First-principles data

InAl2P3 (No. 156) was studied in GGA-PBE, where its computed lowest direct band-gap energy E_dir equals 1.752 eV.